formula  space group  system  theory  remark  result
Pd3Tl2Se2  R-3m  -  r2SCAN+SOC  -  DOS within ~0.4 eV of E_F 0.506 states/eV per atom
W5Ta  C2/m  -  r²SCAN  -  DOS within ~0.4 eV of E_F 0.380 states/eV per atom
IrCrTi2  Fm-3m  vanadium incorporated on the Cr sublattice, dopant: V, 25%  HLE17  doubtful  DOS within ~0.4 eV of E_F 0.846 states/eV per atom; spin polarisation near the Fermi level -49.03 %; total spin magnetic moment of the cell 5.598 μ_B; maximum local spin moment 3.465 μ_B
ZnAuPd2  P4/mmm  neutral antisite Au on the Zn sublattice, 32-atom supercell  r²SCAN  -  DOS within ~0.4 eV of E_F 0.259 states/eV per atom
V2MnNi3Ga2  Pn-3m  -  GGA-PBEsol  -  DOS within ~0.4 eV of E_F 0.937 states/eV per atom; energy of mixing ΔE_mix (reference states: VMn2Ga and VNi2Ga, both in space group Fm-3m) 1.199 meV atom⁻¹
Nb3CAs  Cmcm  -  GGA-PBEsol  -  DOS within ~0.4 eV of E_F 0.567 states/eV per atom
ordered Hf0.5Zr0.5V2  F-43m  -  HSE  -  DOS within ~0.4 eV of E_F 1.509 states/eV per atom
AgAuMgBa  R3m  neutral Ba vacancy, 32-atom supercell  r²SCAN  -  DOS within ~0.4 eV of E_F 0.452 states/eV per atom
ordered Sn0.125Ge0.875  Pm  P incorporated on the Ge sublattice (site 14 of 14), dopant: P, 7.14%  LDA+SOC  -  DOS within ~0.4 eV of E_F 0.204 states/eV per atom
Ag7Pd2  P-62m  neutral antisite Pd on the Ag sublattice (13-fold site), 27-atom supercell  GGA-PBEsol  -  DOS within ~0.4 eV of E_F 0.325 states/eV per atom
CuCeOS  P4/nmm  neutral O vacancy, 32-atom supercell  r²SCAN  -  DOS within ~0.4 eV of E_F 0.416 states/eV per atom; spin polarisation near the Fermi level 85.91 %; total spin magnetic moment of the cell 7.999 μ_B; maximum local spin moment 0.969 μ_B
D022 Pd3Nb  I4/mmm  Ga incorporated on the Nb sublattice, substituted fraction x = 1/9  GGA-PBEsol  -  DOS within ~0.4 eV of E_F 0.492 states/eV per atom